First-principles data

## K_Au at the Σ7 (321)[$\bar{1}$11] STGB in fcc Au, K boundary coverage Γ = 1/(0.32 nm²), extension normal to the boundary at 0 K with the in-plane lattice clamped, bicrystal with 44 sites, least width 5.1 Å and 12 Å between adjacent boundaries
PBEsol results
remark: not checked against measurements
last normal stress before it first gives way: 2.5 GPa